Computed values

Compound & Symmetry & Method & θ_D from elastic constants [K] \\
\hline
Mo3Co & Pm-3n & DFT (PBEsol) & 471.4 \\
AuPt₃NiSc & R3m & r2SCAN meta-GGA & 299.2 \\
Ba5SrS4O2 & C2/m & SevenNet-0 (machine-learned potential) & 255.5 \\
Mg2Sc2MnS6 & C2/m & DFT (PBEsol) & 455.0 \\
In₄NbHf₇ & Cm & MACE-MPA-0 (machine-learned potential) & 237.3 \\
MoTi₃Si₄ & Cmc2₁ & DFT (PBEsol) & 609.1 \\
Ga₂Ag₃Sc₂ & Cmmm & DFT (PBEsol) & 296.8 \\
Nb₂TaV₂C₅ & C2/m & DFT (PBEsol) & 752.0 \\